First-principles data

amorphous In-Ga-Zn oxide (In:Ga:Zn = 1:3:6), hydroxyl's O at interstitial H (charge +1)
functional: r2SCAN ΔSCF
remark: a learned potential made the glass; some sites aren't minima in HSE06; some sites include a lasting rearrangement of the glass
1σ scatter in ΔEB(O 1s) over 31 sites: 0.45 eV

fluorinated wurtzite ZnO(10-10) with 11.9 F/nm², ligand transfer F* + Al(NMe2)3 → NMe2* + AlF(NMe2)2, which hands NMe2 to a top Zn atom (originally bonded to 4 F and 1 O), 1.34 nm² cell
functional: r2SCAN+rVV10
remark: this method missed its lab check on barriers; a lower path may exist; a more strongly bound state lies off this path; its electronic state is in doubt; the surface is metastable, as it has a lower form
max_(i<j) (Ej − Ei) along the reaction path, including desorption: 1.69 eV

OsAl (#221), Au diffusing by the vacancy mechanism, on Al's site, paired with a vacancy of Al
functional: optB86b-vdW on r2SCAN geometries
remark: not checked against measurements; a lower, disordered structure isn't counted; in the lowest pair an atom of Os has filled the Al vacancy and left its own site empty
solute–vacancy binding energy (positive = attractive): 0.62 eV

reactant complex (RC) of the protolysis MoOCl₄(g) + CH₃CH₂OH(g) → MoO(CH₃CH₂O)Cl₃(g) + HCl(g), singlet
functional: r2SCAN-D4//ωB97X-D3(BJ)
remark: not checked against measurements
relative enthalpy at 298 K (vs. separated reactants): -65.4 kJ/mol

surface reaction SiI₃OCH₃(a) → CH₃O(a) + SiI₃(a) on ZrSi₂(021) terminated by Si (cell with c < a < b)
functional: harmonic transition-state theory on RPBE//rev-vdW-DF2
remark: the path may rise further; only an estimate, as no saddle converged; further bonds break past the saddle
log10 kb (s⁻¹ per site, unit coverages) at 300 °C: 1.5
base-10 logarithm of the reactive sticking coefficient at 300 °C: -11.3

indium zinc oxide (amorphous, 1 In per 2 Zn), O atom (neighbours Zn at 1.92 Å (which has 4 O), Zn at 2.13 Å (5 O), In at 2.19 Å (6 O), In at 2.24 Å (5 O)), defect-free, quenched sample 4, 1 eV broadening, energy scale calibrated to ZnO's measured peak
functional: r2SCAN with a full core hole
remark: not checked against measurements; a learned potential made the glass
O K-edge XAS peak cross-section (1st of 4 peaks): 1.01 Mb
maximum cross-section σ_max of O K-edge absorption peak 2 of 4: 0.57 Mb
absolute height of the 3rd of 4 oxygen K-edge absorption peaks: 0.64 Mb
O K-edge absorption cross section at the 4th of 4 peaks: 0.40 Mb

amorphous Ga2O3, H atom (neighbours Ga at 1.59 Å (which has 4 O), Ga at 2.01 Å (4 O); nearest O at 2.35 and 2.37 Å) at an O vacancy holding one H (charge -1; as H on metal; the missing O was bonded to 3 Ga; nearest metals Ga at 1.5 Å, Ga at 1.7 Å, Ga at 2.0 Å, Ga at 3.1 Å and Ga at 3.3 Å)
functional: DFT-r2SCAN
remark: such values missed their lab check, which had only other elements; a learned potential made the glass; metals trap two of the electrons
²H quadrupole coupling C_Q (eQV_zz/h): 0.057 MHz
EFG asymmetry parameter η: 0.49

TiSi₂ (#63), Si-site Zn, the lowest of the inequivalent sites
functional: DFT-r2SCAN
remark: not checked against measurements
heat of solution of zinc (references: bulk Zn and bulk Si): 0.04 eV

rutile GeO2 (P42/mnm), Zn on Ge's site, charge -1, spin 1/2, about D2h symmetry, nucleus: O with 2 Ge at 1.80 Å and 1 Zn at 2.02 Å, 2.02 Å from the atom with the most spin, mean of 2 alike
functional: r2SCAN on HSE06 geometries
remark: in a test radical the isotropic part was over 25% off the all-electron value
isotropic ¹⁷O hyperfine constant A_iso: 5.74 MHz
anisotropic part b of the ¹⁷O hyperfine interaction (A∥ = a_iso + 2b): 0.15 MHz

the reaction SiH3N(CH3)2* → N(CH3)2* + SiH3* on Co/Si-terminated CoSi(100) precovered with 1.9 (EtCp) per nm², 1.56 nm² cell
functional: optB88-vdW//rev-vdW-DF2
remark: the same calculation in rev-vdW-DF2 missed its lab check on clean surfaces' barriers; an adsorbed state may be short-lived; it may split as it lands; only an estimate, as no saddle converged
reaction barrier measured from the adsorbed reactant: 0.78 eV

a shorted capacitor of polar (Pca21) Hf0.5Zr0.5O2 (111) between Pt(111) electrodes, 6 cation planes thick, ordered alloy, fcc Pt strained to fit the film, abrupt single-domain model, polarization counted from cubic fluorite, with W in place of all the outermost cations and 1 O added for each outermost cation at its top interface, polarized away from the top interface
functional: PBEsol on r2SCAN+rVV10 geometries
remark: not checked against measurements; an electrode reconstructed; sensitive to spin; the film became distorted at an interface
internal electric field along the film normal (positive along the polarization): 0.7 MV/cm

amorphous In-Zn oxide (In:Zn = 2:1), O atom (bonded to 4 In; 2.95 Å from the defect) at an O vacancy with one H 2.5 Å away (charge -1; as H on metal; the missing O was bonded to 4 In; the metals nearest to the vacant site are In at 1.6 Å, In at 1.9 Å, In at 2.4 Å, In at 2.6 Å and Zn at 3.6 Å)
functional: DFT-r2SCAN
remark: such values missed their lab check; a learned potential made the glass; it may ionize in a larger cell; metals trap two of the electrons, and in HSE06 such forms are almost never as stable as charge +1
¹⁷O quadrupole coupling constant (C_Q): -2.53 MHz
EFG asymmetry parameter η: 0.84

(2×2)-O_fcc/Ir(111) at θ_O = 0.25, C atom (bonded to 3 H and N; one of 4 alike) of intact adsorbed SiH2(NMe2)2, coverage 0.98 per nm²
functional: r2SCAN+rVV10
remark: at best metastable, as a reacted form is lower
shortest C–H bond length: 1.09 Å
longest C–H bond length: 1.10 Å
length of the C–N bond: 1.46 Å
perpendicular height above the outermost heavy atom of the adsorbate-free substrate: 2.2 Å

saddle point for gas-phase formation of W(GeH₂F)F₅ from WF₆ and GeH₂ by insertion, singlet path, step 2 of 2
functional: ωB97X-V
distance between the W and F atoms whose bond is broken in the reaction: 2.60 Å
Mayer bond order of the W–F bond broken in the reaction: 0.14
W-Ge bond distance (bond that forms during the reaction): 2.58 Å
Mayer bond order of the W–Ge bond formed in the reaction: 0.89
Ge-F bond distance (bond that forms during the reaction): 1.79 Å
Mayer bond order of the Ge–F bond formed in the reaction: 0.76

polar o-Hf₀.₅Zr₀.₅O₂ co-doped on the cation sublattice with Ba (6.25%) and Nb (12.5%), stress-free, one quasi-random Hf13Zr13Nb4Ba2O64 cell, uniform polarization reversal through the tetragonal structure
functional: HSE06 on r2SCAN+rVV10 geometries
calculated band-gap energy (at the transition state): 4.19 eV

As-doped ZnSe (F-43m, 6.25% of Se sites substituted, 1.4×10²¹ cm⁻³), periodic array of neutral dopants, at the undoped r2SCAN lattice, no spin-orbit coupling
functional: TASK on r2SCAN geometries
remark: not checked against measurements
mean energy of the As p level in the valence band above the valence band edge: -0.56 eV
bottom of the As p level in the valence band (above the valence band edge): -0.69 eV
top of the As-p-derived valence-band states above the valence band maximum: -0.46 eV
filling of the valence-band As p level: 100 %
share on As of the As p level in the valence band: 29 %